With PET-MAD (a learned potential), we obtain for H hopping along Si¹⁺-Si¹⁺-S(for O) at a Si(110)/SiO2 interface, model H (entry 26: Si-Si 2.37 Å, Si-O-Si 134°) at +3.0% strain a reaction energy ΔE for the diffusion step of -0.109 eV and an activation barrier E_a for the diffusion jump of 0.919 eV.
With PET-MAD (a learned potential), we obtain for Ga making the Si(0)-Si(+3)-O diffusion jump at the (110)-oriented Si/SiO2 boundary subjected to -1.2% strain (structural model A, entry no. 34: 2.42 Å Si-Si bond, 143° Si-O-Si angle) a reaction energy ΔE for the diffusion step of 1.08 eV and an activation barrier E_a for the diffusion jump of 1.87 eV.
With r²SCAN (VASP, on a learned potential's structure), we obtain for the a-SiO2 model A O diffusion path O→Si⁴⁺→O (site 134, θ(Si-O-Si) = 171° and 138°) a reaction energy ΔE for the diffusion step of 0.0136 eV and an activation barrier E_a for the diffusion jump of 1.60 eV.
Calculations on carbon migrating along a path of two O-substituting CH2 units joined by Si⁴⁺ at the interface between (110) silicon and SiO2 (model D, around site 31, with Si–O–Si angles of 158° and 132°) with PET-MAD (a learned potential) yield a reaction energy ΔE for the diffusion step of -3.79 eV and an activation barrier E_a for the diffusion jump of 1.39 eV.